DFT results

Task: estimate the rev-vdW-DF2 result for HCO adsorbed on Al-terminated Ni2Al3(10-11).
Answer: net adsorbate charge (Bader partitioning of the electron density) -2.36 e, adsorption-induced work function shift Δφ for a surface area of 1.21 nm² per adsorbate 0.00 eV and top harmonic vibrational frequency of the adsorbed species 2982 cm-1

Task: estimate the DFT (r2SCAN) result for the complex formed by a sulfur-on-arsenic substitution and an interstitial hydrogen atom (S_As–H_i) in cubic gallium arsenide (spin magnetic moments of 0 and 1 μB in charge states +2 and +1, respectively, metastable in charge state +1) (remark: one charge is never the lowest (negative U); the pair isn't bound at some charges; such barriers missed their lab check, and real ones can be far lower).
Answer: classical hole capture barrier at charge +1 from the configuration coordinate diagram 0.08 eV

Q: What does HISS give for an iridium-on-aluminum substitution (Ir_Al) in wurtzite aluminum nitride (total spin moment of 2 μB in the 0 charge state and 3 μB in the -1 charge state) (remark: such barriers missed their lab check, and real ones can be far lower)?
A: The classical barrier for electron capture at charge state 0 (configuration-coordinate diagram) is 0.84 eV, the activation barrier for capture of an electron at charge 0, Marcus model is 0.97 eV and the Marcus hole-capture barrier, q = -1 is 1.51 eV.

Q: What does hybrid DFT (HSE06) give for Al on Si's site next to Sn on Si's site in α-quartz SiO2 in P3221 (charge +1, spin 1, about C1 symmetry, nucleus: O with 1 Si at 1.61 Å and 1 Al at 1.67 Å, 2.83 Å from the atom with the most spin) (remark: HSE06, which gave the structure, may spread the hole too far)?
A: The site-projected net spin of p character (PAW sphere) is 0.093 electrons.